| Compound | Space group | Functional | Result | experimental value |
|---|---|---|---|---|
| ilmenite CdSnO3 | R-3 | r²SCAN | ρ 7.13 g/cm^3; energy above the convex hull of competing phases 1 meV/atom; cohesive energy Ec 4.21 eV atom⁻¹ | CdSnO3 (perovskite type, Pnma): density = 7.615 g/cm³ (X-ray cell volume) |
| Al2Si2O7 | P21/c | r²SCAN | ρ 3.22 g/cm^3; energy above the convex hull of competing phases 37 meV/atom; cohesive energy Ec 6.43 eV atom⁻¹ | Al2Si2O7 (metakaolinite): density = 2.6 g/cm³ (298 K) |
| La2Ti3O9 (lanthanum titanium oxide) | P-3c1 | r²SCAN | ρ 5.38 g/cm^3; energy above the convex hull of competing phases 44 meV/atom; cohesive energy Ec 6.92 eV atom⁻¹ | - |
| SnB4O7 (tin tetraborate) | P2/c | r²SCAN | ρ 2.98 g/cm^3; energy above the convex hull of competing phases 23 meV/atom; cohesive energy Ec 6.34 eV atom⁻¹ | SnB4O7 (β, Pmn21): density = 4.44 g/cm³ (calculated from X-ray cell) |
| Y18MnMo5O36 | P1 | r²SCAN+U | ρ 5.28 g/cm^3; energy above the convex hull of competing phases 9 meV/atom | - |
| NiThO (nickel thorium oxide) | Cmcm | PBEsol | ρ 10.28 g/cm^3; energy above the convex hull of competing phases 244 meV/atom; total DOS at the Fermi energy 0.43 per eV per atom | - |
| Y2Mg2Si2Te | R3m | r²SCAN+rVV10 | ρ 3.75 g/cm^3; energy above the convex hull of competing phases 157 meV/atom; cohesive energy Ec 4.20 eV atom⁻¹ | - |
| Ta3Pt3WSe6S8 | P-3 | r²SCAN | ρ 7.22 g/cm^3; energy above the convex hull of competing phases 76 meV/atom; cohesive energy Ec 4.92 eV atom⁻¹; total DOS at the Fermi energy 0.33 per eV per atom | - |
| Al47PbSi16 (aluminum lead silicide) | I4/mmm | PBEsol | ρ 3.14 g/cm^3; energy above the convex hull of competing phases 103 meV/atom; total DOS at the Fermi energy 0.39 per eV per atom | - |
| Na6VO4(O2)2 | P21/m | r²SCAN | ρ 2.51 g/cm^3; energy above the convex hull of competing phases 44 meV/atom; cohesive energy Ec 3.95 eV atom⁻¹ | - |
| L12 ScPt3 | - | r²SCAN | ρ 16.63 g/cm^3; energy above the convex hull of competing phases -134 meV/atom; cohesive energy Ec 6.39 eV atom⁻¹; total DOS at the Fermi energy 0.73 per eV per atom | - |
| NbMo3C3 (niobium molybdenum carbide) | Pm-3m | r²SCAN | ρ 8.53 g/cm^3; cohesive energy Ec 6.75 eV atom⁻¹; total DOS at the Fermi energy 0.43 per eV per atom | - |
| AgCu2TaTe2S2 | I-4m2 | r²SCAN | ρ 5.89 g/cm^3; energy above the convex hull of competing phases 36 meV/atom; cohesive energy Ec 4.13 eV atom⁻¹ | - |
| Co3Ge2O5Cl4 | Cm | r²SCAN+U+rVV10 | ρ 4.16 g/cm^3; energy above the convex hull of competing phases 63 meV/atom | - |
| Mg2ZnTeO6 | Pna21 | r²SCAN+rVV10 | ρ 5.13 g/cm^3; energy above the convex hull of competing phases 5 meV/atom; cohesive energy Ec 4.59 eV atom⁻¹ | - |
| Ca6C32F7 | R3 | r²SCAN | ρ 2.32 g/cm^3; energy above the convex hull of competing phases 71 meV/atom; cohesive energy Ec 6.79 eV atom⁻¹; total DOS at the Fermi energy 0.19 per eV per atom | - |
| GaNb2O5 (gallium niobium oxide) | P-1 | r²SCAN | ρ 4.16 g/cm^3; cohesive energy Ec 6.13 eV atom⁻¹; total DOS at the Fermi energy 0.163 per eV per atom | - |
| Mg3In2Te4 (magnesium indium telluride) | P-3m1 | r²SCAN+rVV10 | ρ 4.53 g/cm^3; energy above the convex hull of competing phases 130 meV/atom; cohesive energy Ec 2.95 eV atom⁻¹ | - |
| La4Si4O13 | P-1 | LDA | ρ 5.35 g/cm^3; energy above the convex hull of competing phases 43 meV/atom | - |
| Ca-Ni-Rh compound CaNi3Rh2 | P6/mmm | r²SCAN | ρ 7.85 g/cm^3; cohesive energy Ec 4.58 eV atom⁻¹; total DOS at the Fermi energy 1.154 per eV per atom | - |
| ordered Mg0.75Zn0.25Te0.25Se0.75 | P3m1 | r²SCAN+rVV10 | ρ 3.91 g/cm^3; energy above the convex hull of competing phases 29 meV/atom; cohesive energy Ec 3.43 eV atom⁻¹ | - |
| ZrW3Re4N12 (zirconium tungsten rhenium nitride) | C2/m | PBEsol | ρ 11.77 g/cm^3; energy above the convex hull of competing phases -30 meV/atom; total DOS at the Fermi energy 0.33 per eV per atom | - |
| Sr3Sn4As4 | C2/m | r²SCAN+rVV10 | ρ 5.45 g/cm^3; energy above the convex hull of competing phases 50 meV/atom; cohesive energy Ec 3.66 eV atom⁻¹; total DOS at the Fermi energy 0.25 per eV per atom | - |
| LiCu3AlSbO6 | P312 | r²SCAN | ρ 5.55 g/cm^3; energy above the convex hull of competing phases 3 meV/atom; cohesive energy Ec 4.68 eV atom⁻¹ | - |
| ordered Ba1.5Sr0.5GaSbO6 | P63mc | r²SCAN | ρ 6.75 g/cm^3; energy above the convex hull of competing phases 14 meV/atom; cohesive energy Ec 5.07 eV atom⁻¹ | - |
| Y2NiZn | Amm2 | MS2 | ρ 5.85 g/cm^3; total DOS at the Fermi energy 0.91 per eV per atom | - |
| Hf-Os-Au compound Hf12Os9Au5 | Cmmm | r²SCAN | ρ 17.63 g/cm^3; energy above the convex hull of competing phases 73 meV/atom; cohesive energy Ec 7.05 eV atom⁻¹; total DOS at the Fermi energy 0.33 per eV per atom | - |
| KY2Bi20Cu12O24Se10 | P4mm | r²SCAN+rVV10 | ρ 8.67 g/cm^3; energy above the convex hull of competing phases 88 meV/atom; cohesive energy Ec 4.04 eV atom⁻¹; total DOS at the Fermi energy 0.16 per eV per atom | - |
| SrCa3Y2Hf8Cu3Te6 | I4/mmm | r²SCAN | ρ 7.80 g/cm^3; energy above the convex hull of competing phases 40 meV/atom; cohesive energy Ec 4.99 eV atom⁻¹; total DOS at the Fermi energy 0.37 per eV per atom | - |
| KNbN2 (potassium niobium nitride) | Pbca | r²SCAN | ρ 3.65 g/cm^3; energy above the convex hull of competing phases -237 meV/atom; cohesive energy Ec 5.22 eV atom⁻¹ | - |
| Mn2IrB5 (manganese iridium boride) | P-3m1 | r²SCAN | ρ 8.81 g/cm^3; energy above the convex hull of competing phases 108 meV/atom; cohesive energy Ec 5.78 eV atom⁻¹; total DOS at the Fermi energy 0.41 per eV per atom | - |
| LiTlI4 | I-4 | r²SCAN+rVV10 | ρ 4.99 g/cm^3; energy above the convex hull of competing phases 49 meV/atom; cohesive energy Ec 2.29 eV atom⁻¹ | - |